Simulation summary

* interstitial Sb atom in fluorinated silicate glass (SiOF) containing 7% F, defect charge -1, energetically preferred site of each cell, arithmetic mean over cells: DFT (r2SCAN) (remark: this method missed its lab check; the glass is a bond-switching model) nearest-neighbor distance of Sb 2.25 Å
* Hf (P63/mmc), Sb on Hf's site at the I2 stacking fault on (0001): DFT (r2SCAN) nearest-neighbour distance of Sb at the site closest to the fault plane 3.137 Å, nearest-neighbor distance of Sb far from the fault 3.127 Å, relaxation volume far from the fault -3.0 Å3
* aluminum arsenide (F$\bar{4}$3m), Sb substituting for As at the (110) antiphase boundary, after shear displacement parallel to the boundary plane, starting from the ideal structure, defect charge q = 0: DFT (r2SCAN) nearest-neighbour distance of Sb at the site closest to the fault plane 2.609 Å, nearest-neighbor distance of Sb far from the fault 2.603 Å, relaxation volume far from the fault 11.6 Å3
* iridium (Fm$\bar{3}$m), substitutional Sb on the Ir site at the 1/2⟨110⟩ 60° dislocation, Burgers vector b = 1/2⟨110⟩, ξ = ⟨110⟩, glide on (111), linear defect density of 1 per 8.1 Å: DFT-PBEsol d$_{NN}$(Sb) in the bulk 2.72 Å, Lowdin charge of Sb, bulk 0.18 e
* an extra Sb atom in organosilicate glass (SiCOH) with two methyl groups to three Si, charge +1, mean over cells' lowest sites: DFT (r2SCAN) (remark: this method missed its lab check; the glass is a bond-switching model) nearest-neighbor distance of Sb 1.71 Å
* molybdenum (Im$\bar{3}$m), substitutional Sb on the Mo site at the 1/2⟨111⟩ edge dislocation, Burgers vector b = 1/2⟨111⟩, ξ = ⟨112⟩, glide on (110), linear defect density of 1 per 7.7 Å: DFT-PBEsol d$_{NN}$(Sb) in the bulk 2.77 Å, Lowdin charge of Sb, bulk 0.05 e
* interstitial Sb in amorphous Si$_2$N$_2$O, defect charge 0, energetically preferred site of each cell, arithmetic mean over cells: DFT (r2SCAN) (remark: this method missed its lab check; a learned potential made the glass; the guest binds to a flaw of the glass in some cells) nearest-neighbor distance of Sb 2.10 Å
* Si (Fd-3m), Sb on Si's site at the 90° Shockley partial, Burgers vector 1/6⟨112⟩, line along ⟨110⟩, glide plane (111), core structure: glide set, with the single-period reconstruction, one defect per 15.4 Å of line: DFT (r2SCAN) shortest interatomic distance to Sb at the core in charge state +1 2.57 Å, Löwdin charge on Sb at the dislocation core in charge state +1 0.31 e, distance r from the core center, most stable site, charge state +1 3.5 Å, ΔV/V (Voronoi) of its most favorable site in the clean core (q = +1) 6.3 %
* an extra Sb atom in hydrogenated amorphous silicon carbonitride (SiCN:H) with 39% H, charge -1, mean over cells' lowest sites: DFT (r2SCAN) (remark: this method missed its lab check; the glass is a bond-switching model) nearest-neighbor distance of Sb 2.08 Å
* interstitial Sb in amorphous Si$_3$N$_4$, defect charge 0, energetically preferred site of each cell, arithmetic mean over cells: DFT (r2SCAN) (remark: this method missed its lab check; a learned potential made the glass; the guest binds to a flaw of the glass in some cells) nearest-neighbor distance of Sb 2.18 Å
* interstitial Sb in amorphous SiO$_2$, defect charge +2, energetically preferred site of each cell, arithmetic mean over cells: DFT (r2SCAN) (remark: this method missed its lab check; a learned potential made the glass) nearest-neighbor distance of Sb 2.11 Å
* Sb dissolved interstitially in amorphous silicon nitride SiN:H with 20% H, defect charge +2, energetically preferred site of each cell, arithmetic mean over cells: DFT (r2SCAN) (remark: this method missed its lab check; the glass is a bond-switching model; the guest binds to a flaw of the glass in some cells) nearest-neighbor distance of Sb 2.06 Å